F1 I1 Rb1 in #139
functional: r²SCAN
mass per unit volume: 4.208 g/cm³
mean NN distance: 2.659 Å
lattice parameter a: 4.175 Å
unit cell dimension c: 20.96 Å
average nearest-neighbor distance at the 5-coordinate Rb site: 2.916 Å

C20H12F2N4O4 in #15
functional: LDA
remark: doubtful
electron effective mass: 7.37 mₑ

Ag1 Au7 in #225
functional: r²SCAN
atomic volume: 17 Å3/atom

CuInSn2O6 in R3, +1% uniaxial strain along [11-20]
functional: OFR2
computed band-gap energy: 0.0 eV

Mo1 Rh1 in #123, (001) in-plane biaxial strain of -1.6%
functional: LDA
density of electronic states g(E) within roughly 0.2 eV on either side of the Fermi level: 0.553 states/eV per atom
average Fermi velocity: 7.121 10⁵ m/s

ordered Mg0.5Zn0.5Se in #160, (10-10) in-plane biaxial strain of +2.4%
functional: PET-MAD-S 1.6+D3(BJ) (machine-learned potential)
atomic volume: 25 Å3/atom

Ag2 In3 Ni6 Pd1 in #156, lattice parameters set to PdNi6Cu2In3 values
functional: GGA-PBEsol
density of electronic states g(E) within roughly 0.4 eV on either side of the Fermi level: 0.760 states/eV per atom

infinite-layer nickelate GdNiO2, external pressure of 12 GPa
functional: HSE
density of electronic states g(E) within roughly 0.2 eV on either side of the Fermi level: 0.075 states/eV per atom
spin polarization ratio near the Fermi energy: 77.82 %
maximum local spin moment: 6.975 μB

C8H9NSe in #2, external pressure of 1 GPa
functional: r2SCAN+D3(BJ)
computed band-gap energy: 2.1 eV

Cs2ZnSi in Cmcm, -1% biaxial strain in the (001) plane
functional: BEEF-vdW
harmonic mean of the directional hole effective masses: 0.648 mₑ
E_strain: 0.678 meV atom⁻¹
mean in-plane normal stress in the tension-positive convention: -0.230 GPa

Co3 Ir1 in #71
functional: GGA-PBEsol
enthalpy of formation: 0.2 eV per atom

Co2 Fe9 Ni1 in #123
functional: LDA
bulk modulus B: 231 GPa